Simulation summary

Q: What does LDA give for a palladium atom occupying a cobalt lattice site in YCo$_{2}$B$_{2}$ (space group I4/mmm, tetragonal) (sublattice concentration 1/10) (remark: doubtful: it includes the strain energy of another functional's geometry)?
A: The substitutional energy is 0.91 eV.

Q: What does PET-OMat-S (machine-learned potential) give for Na substituting for Li in Li2O (space group Fm-3m) (1 in 16)?
A: The substitutional energy is 1.80 eV.

Task: estimate the revPBE result for a bismuth atom occupying a cobalt lattice site in CoCl$_{2}$ (cobalt chloride) (space group I$\bar{4}$2d, tetragonal) (sublattice concentration 1/10) (remark: doubtful: it includes the strain energy of another functional's geometry).
Answer: substitutional energy 0.44 eV

Task: estimate the PBEsol result for a germanium atom occupying a zirconium lattice site in rutile-type zirconia (space group P4$_{2}$/mnm, tetragonal) (sublattice concentration 1/8).
Answer: substitutional energy 5.88 eV

Q: What does PET-OMAD-S+D3(BJ) (machine-learned potential) give for a selenium atom occupying an iodine lattice site (site 1 of 2) in β-bismuth monoiodide (sublattice concentration 1/12)?
A: The substitutional energy is 0.74 eV.

Q: What does rev-vdW-DF2 give for S substituting for Te in WMoSe2Te2 (space group P-6m2) (1 in 8)?
A: The substitutional energy is -1.29 eV.

Task: estimate the LDA result for a cadmium atom occupying an aluminum lattice site (site 3 of 3) in TiTaAl$_{6}$ (space group Cmmm, orthorhombic) (doped at 1 in 24, biaxially strained by +1.5% in the (001) plane (tetragonal {110})).
Answer: substitutional energy 1.13 eV

Task: estimate the r²SCAN result for a sulfur atom occupying a carbon lattice site in Hf$_{4}$CN$_{3}$ (space group Pm$\bar{3}$m, cubic) (sublattice concentration 1/4).
Answer: substitutional energy 1.62 eV